Calculated properties

Q: What does r2SCAN+U give for monoclinic Ca2CrNbO6 [P21/c, #14] (remark: without scattering by spins)?
A: The κph,a (600 K, r2SCAN+U BTE) is 3.82 W/m-K, the b-axis lattice thermal conductivity κl at T = 600 K from Boltzmann transport theory at the r²SCAN+U level is 3.55 W/m-K, the lattice thermal conductivity along the c axis at 600 K (BTE, r2SCAN+U) is 3.85 W/m-K, the r2SCAN+U Boltzmann-transport lattice thermal conductivity κl along the highest-κ direction at 600 K is 4.17 W/m-K and the r2SCAN+U BTE mean phonon thermal conductivity at 600 K neglecting phonon-isotope scattering is 3.83 W/m-K.